DFT results

Q: What does ωB97M-V//ωB97X-D3(BJ) give for the TiOBr⁺ + Br + 2e⁻ channel in electron ionization of gaseous TiOBr2 (remark: not checked against measurements)?
A: The thermodynamic energy threshold E_thr at 0 K is 11.76 eV.

Task: estimate the CCSD(T)//ωB97X-D3(BJ) result for H⁺ fragment ion production via e⁻ + InH3(OH2) → InH2(OH2) + H⁺ + 2e⁻ in the gas phase (remark: not checked against measurements).
Answer: thermodynamic energy threshold E_thr at 0 K 16.72 eV

Task: estimate the B2GP-PLYP-D3(BJ)//ωB97X-D3(BJ) result for the SbCl2⁺ + I + 2e⁻ channel in electron ionization of gaseous SbCl2I (remark: not checked against measurements).
Answer: thermodynamic energy threshold E_thr at 0 K 10.45 eV

Q: What does PBE0-D3(BJ)//ωB97X-D3(BJ) give for the ionizing collision of an electron with a free CI molecule yielding C + I⁺ + 2e (remark: not checked against measurements)?
A: The thermodynamic energy threshold E_thr at 0 K is 13.23 eV.

Task: estimate the CCSD(T)//ωB97X-D3(BJ) result for the dissociative attachment process e + SbOCl3 → Cl⁻ + SbOCl2 in the gas phase (remark: not checked against measurements).
Answer: thermodynamic energy threshold E_thr at 0 K -0.67 eV

Task: estimate the PBE0-D3(BJ)//ωB97X-D3(BJ) result for the reaction Si2H5(NiPr2)(g) + e⁻ → SiH2(NiPr2)⁺(g) + SiH3(g) + 2e⁻ (parent molecule: (diisopropylamino)disilane) (remark: not checked against measurements).
Answer: thermodynamic energy threshold E_thr at 0 K 9.11 eV

Task: estimate the ωB97M-V//ωB97X-D3(BJ) result for the gas-phase dissociative electron attachment e⁻ + HfCl3(OiPr) → HfCl3⁻ + OiPr (remark: not checked against measurements).
Answer: thermodynamic energy threshold E_thr at 0 K 4.12 eV

Q: What does PBE0-D3(BJ)//ωB97X-D3(BJ) give for the gas-phase dissociative ionization e⁻ + ZrMeF2 → ZrF2 + CH3⁺ + 2 e⁻ (remark: not checked against measurements; a ground state's spin is unsure)?
A: The thermodynamic energy threshold E_thr at 0 K is 13.14 eV.